First-principles data

* the reaction SiH3Br* → SiH3* + Br* on Mo(111): RPBE//rev-vdW-DF2 (remark: not checked against measurements) reaction energy relative to isolated adsorbed species, without coadsorbate interactions -2.06 eV
* Ti(CH3)Cl* → Ti(CH3)* + Cl* on the Si-terminated C54-TiSi2(111) surface: rev-vdW-DF2 (remark: this method puts whole depositions too far uphill) reaction energy relative to isolated adsorbed species, without coadsorbate interactions 0.59 eV
* pristine (100) surface of TiN, reaction RuO4 → RuO3* + O* at a full inhibitor layer of 1,2,4-triazole (bound by triazole → C2H2N3* + ½ H2; 5.6 per nm²), 1.78 nm² supercell: r²SCAN+rVV10 (remark: not checked against measurements) reaction energy from the separated reactants to the adsorbed products -2.01 eV
* the reaction W(OH)F4* + H* → WF4* + H2O* on Si-terminated tetragonal WSi2(112): r²SCAN+rVV10//rev-vdW-DF2 (remark: this method puts whole depositions too far uphill) reaction energy relative to isolated adsorbed species, without coadsorbate interactions 1.53 eV